According to r2SCAN+rVV10, Cd3Ge2K2S8 [C2] has a mh* at 17° from [10−1] of 1.0 m_0, a mh* along b of 1.1 m_0 and a mh* at 19° from [101] of 1.1 m_0.
According to DFT (r2SCAN), AtF2NaO2 [Cmcm] has a hole mass parallel to the c-axis of 0.80 m_0 and a mh* along a of 23 m_0.
According to r2SCAN+rVV10, Cu3Ga3Se2Te4 [C2] has a hole effective mass mh* at 32° from the (001) normal of 0.40 m_0, a mh* along b of 0.54 m_0 and a mh* at 23° from [10−1] of 0.72 m_0.
At the r2SCAN+rVV10 level, ClCrSe [P3m1] shows a valence-band hole effective mass within the ab plane of 2.5 m_0 and a hole mass parallel to the c-axis of 4.1 m_0.
According to r2SCAN+U+rVV10, H8N2O8P2V [P4bm] has a valence-band hole effective mass within the ab plane of 4.0 m_0.
According to DFT (r2SCAN), Ba2La3Si3O12F [P63/m] has a valence-band hole effective mass within the ab plane of 8.0 m_0 and a hole mass parallel to the c-axis of 3.0 m_0.
According to DFT (r2SCAN), scandium gallium oxide (Sc3GaO6) [Cmc21] has a mh* along a of 0.65 m_0, a mh* along b of 3.7 m_0 and a hole mass parallel to the c-axis of 4.4 m_0.
According to DFT (r2SCAN), BKO2 [R-3c] has a valence-band hole effective mass within the ab plane of 2.6 m_0 and a hole mass parallel to the c-axis of 18 m_0.
According to DFT (r2SCAN), Ba2SrGe12O27 [C2] has a hole mass parallel to the c-axis of 1.9 m_0.
At the DFT (r2SCAN) level, Er2O2S [P-3m1] shows a valence-band hole effective mass within the ab plane of 0.74 m_0 and a hole mass parallel to the c-axis of 5.9 m_0.
According to DFT (r2SCAN), BaCdFP [P4/nmm] has a valence-band hole effective mass within the ab plane of 0.42 m_0.
At the DFT (r2SCAN) level, barium copper fluoride (BaCuF5) [Imma] shows a mh* along a of 9.2 m_0, a hole mass parallel to the c-axis of 9.7 m_0 and a mh* along b of 25 m_0.